Simulation summary

Compound & Space group & Method & Rigidity modulus [GPa] & Tensile modulus [GPa] \\
\hline
Ag$_{3}$Ge$_{5}$P$_{6}$ & I$\bar{4}$3m, No. 217 & DFT-r2SCAN & 41 & 103 \\
Zn2TeO5 & C2/c & DFT-r2SCAN & 46 & 125 \\